Computed values

r2SCAN run on Pt₆CuSb (space group No. 123) finished: formation energy = -0.16 eV atom⁻¹
r2SCAN run on Li₄Y₃MnSe₈ (space group No. 166) finished: formation energy = -1.69 eV atom⁻¹
r2SCAN run on Na₂Cu₂TiSe₄ (space group No. 12) finished: formation energy = -0.96 eV atom⁻¹
r2SCAN+U run on NiRhO4 (space group I41md) finished: formation energy = -0.86 eV atom⁻¹